Computed values

rock-salt CdS (Fm-3m) / PBE+D3 / energy relative to wurtzite: 88.55 meV atom⁻¹
InN (P-6m2), P-6m2 symmetry prior to optimization / LDA / energy relative to wurtzite: 371.3 meV atom⁻¹
GaN (P63/mmc) / LAK / energy relative to wurtzite: 659.4 meV atom⁻¹
15R-ZnS / r2SCAN / energy relative to wurtzite: -1.67 meV atom⁻¹
WC-type NbN (P-6m2) / optB88-vdW (remark: doubtful: it includes the strain energy of another functional's geometry) / energy relative to wurtzite: -411.5 meV atom⁻¹
AlN (P6_3/mmc), starting model isostructural with NiAs / revPBE (remark: doubtful: it includes the strain energy of another functional's geometry) / energy relative to wurtzite: 338.9 meV atom⁻¹
rock-salt AlAs (Fm-3m) / GFN1-xTB (tight binding) / energy relative to wurtzite: -84.44 meV atom⁻¹
ZnO (P42/mnm) / SCAN (remark: doubtful: it includes the strain energy of another functional's geometry) / energy relative to wurtzite: 34.26 meV atom⁻¹
MgO (Pm-3n) / PBEsol (remark: doubtful: it includes the strain energy of another functional's geometry) / energy relative to wurtzite: 80.58 meV atom⁻¹
ZnSe / LDA (remark: doubtful: it includes the strain energy of another functional's geometry) / energy relative to wurtzite: -5.53 meV atom⁻¹
ZnTe (R3m) / PBE+D3(BJ) / energy relative to wurtzite: -4.75 meV atom⁻¹
InSb (Immm) / PET-OMat-S (machine-learned potential) / energy relative to wurtzite: 110.9 meV atom⁻¹
CuCl (Fm-3m) / PBE+D3(BJ) / energy relative to wurtzite: 119.3 meV atom⁻¹
B3 AlP / MS2 (remark: doubtful: it includes the strain energy of another functional's geometry) / energy relative to wurtzite: -5.93 meV atom⁻¹
GaP / PBE+D3(BJ) / energy relative to wurtzite: -11.06 meV atom⁻¹
sphalerite-type CdSe / PET-MAD-S 1.6 (machine-learned potential) / energy relative to wurtzite: -0.02 meV atom⁻¹